Simulation summary

Formula & System & Method & Remark & Isotropic component of the ¹⁷O hyperfine tensor [MHz] & Smallest-magnitude principal value of the ¹⁷O hyperfine tensor [MHz] & Intermediate-magnitude ¹⁷O A-tensor principal component [MHz] & Largest-magnitude principal value of the ¹⁷O hyperfine tensor [MHz] \\
\hline
amorphous InGaZnO$_{4}$ with a low mass density of 5.53 g cm⁻³ & O atom (neighbours Ga at 1.82 Å (which has 3 O), In at 2.18 Å (5 O), In at 2.18 Å (6 O); 3.13 Å from the defect) at an O vacancy (charge +1; the missing O was bonded to 3 In and 1 Ga; nearest metals In at 1.7 Å, Ga at 2.0 Å, In at 2.5 Å, In at 2.5 Å and Zn at 3.3 Å) & r²SCAN & not checked against measurements; a learned potential made the glass; this form is never the stable one in HSE06 & -35.4 & -24.0 & -24.2 & -57.9 \\